First-principles data

According to r²SCAN-D4//ωB97X-D3(BJ), the reactant complex of the gas-phase reaction Ru(dmbd)(CO)2 + cyclo[NHSiH2NHSiH2] → RuH(cyclo[NSiH2NHSiH2])(dmbd)(CO)2 (singlet; second reactant: a molecular model of a silazane ring of two Si; surface modeled: silicon nitride; dmbd: 2,3-dimethylbutadiene) (remark: not checked against measurements; a structure keeps a stray imaginary mode) has an enthalpy at 298 K relative to the separated reactants of -121.4 kJ/mol.

At the PBEsol with a finer k-mesh on r²SCAN+rVV10 geometries level, a shorted metal-ferroelectric-metal structure of Pca2_1 Hf₀.₅Zr₀.₅O₂(111) with Ru(0001) as top and bottom electrodes (6 cation planes thick, ordered alloy, hcp Ru strained to fit the film, abrupt single-domain model, polarization counted from cubic fluorite, with Ta in place of all the outermost cations and 1/2 O added for each outermost cation at its top interface) (remark: not checked against measurements) shows an energy difference between the polarities (polarized up minus down) of -0.48 J/m².

At the r²SCAN+rVV10//rev-vdW-DF2 level, the surface reaction Mo(N(CH₃)₂)4(ads) → Mo(CH₃NCH₂)(N(CH₃)₂)3(ads) + H(ads) on Mo(110) at a preadsorbed C coverage of 9.1 nm⁻² (slab cell with a surface area of 1.75 nm²) (remark: the same calculation in rev-vdW-DF2 missed its lab check on clean surfaces' barriers; the surface itself rearranges; the layer rearranges into a lower form than its reference; the layer has a lower arrangement that the search missed; counts from the reactant's rearranged layer; may include a further rebuilding of the surface) shows a reverse activation barrier from the separately adsorbed products of 1.40 eV.

According to PBEsol + defect scattering theory, a Rh_{Ta} center in tantalum (Im3̄m) has a residual resistivity in the dilute limit of 2.18 μΩ cm per at.%.